Calculations on monoclinic RbMnP2O7 in P2_1/c with r²SCAN+U yield an electrons per atom (filled shells, Rb 4p) of 6.0, a band centre from the valence band top (filled shells, Rb 4p) of -8.66 eV, an electrons per atom (filled shells, Mn 3d) of 4.8, a band centre from the valence band top (filled shells, Mn 3d) of -3.32 eV, an electrons per atom (filled shells, P 3p) of 1.1 and a band centre from the valence band top (filled shells, P 3p) of -5.57 eV.
Calculations on Rb3SrCe2O6 in C2/m with r²SCAN+U yield a net magnetic moment of 0.08 μB per atom.
With r²SCAN, we obtain for orthorhombic La2Mg4IrAu in Amm2 a permittivity at 633 nm (ε1) of -2.9 and a permittivity at 633 nm (ε2) of 22.
Calculations on monoclinic TlIn2WF8 in C2/m with r²SCAN+U yield a hole mass (at 7° from c) of 0.54 m_e, a hole mass (at 7° from the normal to the bc plane) of 3.2 m_e and a hole mass (along b) of 12 m_e.
Calculations on cubic Ti3ON3 in I-43m with r²SCAN yield an electrons per atom (filled shells, Ti 3d) of 2.2, a band centre from the Fermi level (filled shells, Ti 3d) of -4.70 eV, an electrons per atom (filled shells, O 2p) of 4.8, a band centre from the Fermi level (filled shells, O 2p) of -5.40 eV, an electrons per atom (filled shells, N 2p) of 4.1 and a band centre from the Fermi level (filled shells, N 2p) of -4.58 eV.
Calculations on monoclinic La2Ni2Zn3Al in Cm with r²SCAN yield a mean interband ε2 from 800 to 2500 nm of 36.
With r²SCAN, we obtain for cubic Y2NiIr in Fm-3m a states at the Fermi level of 0.53 per eV per atom.
Calculations on tetragonal PdPt5As in P4/mmm with r²SCAN yield a field gradient Vzz (As) of 0.78 ×10²¹ V/m², a field gradient's asymmetry (As) of 0.00, a quadrupole coupling size (As) of 5.87 MHz and a highest NQR line (As) of 2.94 MHz.